With DFT (PBEsol), we obtain for CdZn₄S₅ in I-4m2, no. 119 a lowest q = 0 optical phonon frequency ν_opt (minus sign if imaginary) of 55.22 cm^-1.